Computed values

With HSE06 (relaxed in HSE06), we obtain for one F atom replacing one O atom in amorphous In-Ga-Zn oxide (In:Ga:Zn atomic ratio 10:1:1) (O site originally coordinated by four In atoms at 2.09, 2.15, 2.26 and 2.42 Å) (remark: a learned potential made the glass; not checked against measurements; one site in one model; one of its charges may have a lower form; the ion has left its site, so it's more like an interstitial near a neutral vacancy) an Ec − ε(-/+) of -0.93 eV.
Calculations on one Cl atom replacing one O atom in amorphous In-Ga-Zn oxide (In:Ga:Zn atomic ratio 1:3:2) (host O site with Ga/Zn/Zn/In neighbours originally at 1.79/1.94/2.10/2.41 Å) with HSE06 (relaxed in HSE06) (remark: a learned potential made the glass; not checked against measurements; one site in one model; one of its charges may have a lower form; the ion has left its site, so it's more like an interstitial near a neutral vacancy; includes a lasting rearrangement of the glass) yield an Ec − ε(-/+) of 0.25 eV.
Calculations on Mg on Mo's site in 2H-MoS2 (space group P63/mmc) with DD-RSH-CAM (remark: the carriers may be the host's own) yield an Ec − ε(2-/-) of 0.51 eV.
Calculations on a W-for-Ge substitution in alpha-quartz germanium dioxide with DD-RSH-CAM (remark: spin-orbit coupling matters here, and is left out; less sure for a partly filled d or f shell; the host's gap may be too wide) yield an Ec − ε(+/2+) of 3.79 eV and an Ec − ε(0/+) of 2.19 eV.
With HISS, we obtain for H at an interstitial site in amorphous In-Ga-Sn oxide (In:Ga:Sn = 4:1:1 at. ratio) (S4 (155-atom structural model)) (remark: a learned potential made the glass; not checked against measurements) a +1/-1 charge-state transition level measured downward from the CBM (each charge at its preferred site, non-hydride configurations excluded at -1) of -0.95 eV and a thermodynamic (+1/-1) level measured downwards from the conduction band minimum, with the site optimized separately for each charge state of -0.80 eV.
With DD-PBE0, we obtain for an O vacancy holding one H in amorphous In-Al-Zn oxide (In:Al:Zn = 3:1:2) (mean over sites) (remark: a learned potential made the glass; not checked against measurements; some of its traps are shallow in r2SCAN, and may ionise in a larger cell; at some sites another trap is over 1 eV lower) an Ec − ε(-/+) of -0.24 eV and an Ec − E(+1/-1), both charge states taken after any downhill hop of -0.42 eV.
Calculations on an Er-for-Hf substitution in ferroelectric orthorhombic hafnium oxide with HSE06 hybrid DFT (remark: the host's gap may be too narrow; not checked against measurements; 4f levels left out) yield an Ec − ε(-/+) of 5.34 eV.
With HSE06 hybrid DFT, we obtain for interstitial H in amorphous In-Sn oxide (In:Sn = 5:1) (155-atom sample no. 5) (remark: a learned potential made the glass; not checked against measurements; the RPA puts such levels lower in energy) a +1/-1 charge-state transition level measured downward from the CBM (each charge at its preferred site, non-hydride configurations excluded at -1) of -1.63 eV and a thermodynamic (+1/-1) level measured downwards from the conduction band minimum, with the site optimized separately for each charge state of -1.27 eV.
With HISS, we obtain for oxygen vacancy in amorphous indium–gallium–zinc oxide (In:Ga:Zn atomic ratio 3:2:1) (S6 (174-atom structural model)) (remark: a learned potential made the glass; not checked against measurements) a thermodynamic (+2/0) level measured downwards from the conduction band minimum, with the site optimized separately for each charge state of -0.30 eV.
Calculations on O at an interstitial site in amorphous In-Ga-Zn oxide (In:Ga:Zn = 5:1:6 at. ratio) (site that relaxes to a peroxide ion in charge state 0, with one O bonded to two Zn at 1.97 and 1.99 Å and the second O to two In at 2.15 and 2.24 Å) with HISS (remark: a learned potential made the glass; not checked against measurements, and a related check on crystals missed; one site in one model; includes a lasting rearrangement of the glass) yield an Ec − ε(2-/0) of 1.02 eV and an ε(2-/0) − Ev of 2.08 eV.
Calculations on one F atom replacing one O atom in amorphous In-Ga-Zn oxide (In:Ga:Zn atomic ratio 2:1:2) (at the oxygen site bound to zinc at 2.00 and 2.10 Å and to indium at 2.15 and 2.18 Å prior to defect formation) with HISS (remark: a learned potential made the glass; not checked against measurements; one site in one model; includes a lasting rearrangement of the glass) yield an Ec − ε(-/+) of -1.14 eV.
Calculations on N on O's site in amorphous In-Ga-Zn oxide (In:Ga:Zn = 2:3:1) (at an O site originally bonded to Ga at 1.98 Å, In at 2.14 Å, In at 2.20 Å, In at 2.28 Å) with HISS (remark: a learned potential made the glass; not checked against measurements, and a related check on crystals missed; a single hole may be bound too weakly; one site in one model) yield an Ec − ε(0/+) of -0.07 eV and an ε(0/+) − Ev of 3.48 eV.
With dielectric-dependent range-separated hybrid r²SCAN, we obtain for Zr adatom on free-standing monolayer h-BN (remark: the electrons may not be bound; the conduction band edge is a weakly bound state; such values missed their lab check) an Ec − ε(-/0) of 0.79 eV.
With HISS, we obtain for O at an interstitial site in amorphous In-Ga-Zn oxide (In:Ga:Zn = 4:2:3 at. ratio) (at a site where it rests at charge 0 as a peroxide ion, with O bonded to In at 2.14 Å, In at 2.25 Å, In at 2.34 Å, and O bonded to In at 2.15 Å) (remark: a learned potential made the glass; not checked against measurements, and a related check on crystals missed; a single hole may be bound too weakly; one site in one model; includes a lasting rearrangement of the glass) an Ec − ε(2-/-) of 1.48 eV and an ε(2-/-) − Ev of 1.66 eV.
Calculations on substitutional N on the O site in amorphous Ga-Zn-O (Ga:Zn = 1:1) (at the oxygen site bound to gallium at 1.85 and 1.89 Å and to zinc at 2.12 and 2.25 Å prior to defect formation) with HSE06 (relaxed in HSE06) (remark: a learned potential made the glass; not checked against measurements, and a related check on crystals missed; the RPA puts such levels lower in energy; one site in one model) yield an Ec − ε(-/+) of 1.57 eV.
Calculations on H at an interstitial site in amorphous Sn-Zn oxide (Sn:Zn = 1:2 at. ratio) (S4 (154-atom structural model)) with HISS (remark: a learned potential made the glass; not checked against measurements) yield a +1/-1 charge-state transition level measured downward from the CBM (each charge at its preferred site, non-hydride configurations excluded at -1) of -0.54 eV and a thermodynamic (+1/-1) level measured downwards from the conduction band minimum, with the site optimized separately for each charge state of -0.26 eV.